VMo₆ [#166], (101̄1) facet, 3.7 Å thick layer / HSE06 (remark: doubtful: it includes the strain energy of another functional's geometry) / surface energy 3.30 J/m²
NiAs-type AlAs [P63/mmc], Br substituting for As, 1 in 24 / HSE06 / density of states within about 0.4 eV of the Fermi level 0.100 states/eV per atom
Ag₄Al₃ [#8], (010) facet, 4.4 Å thick layer / r2SCAN / density of states within about 0.2 eV of the Fermi level 0.448 states/eV per atom
φ-AgIn2 [I4/mcm], Co substituting for In, 1 in 16 / v2-sregTM / density of states within about 0.4 eV of the Fermi level 0.475 states/eV per atom